First-principles data

ScAl5N6 (P-4m2), neutral N vacancy (site 2 of 3), 48-atom cell, from the pure elements / HSE (remark: doubtful: it includes the strain energy of another functional's geometry) / energy of formation 5.8 eV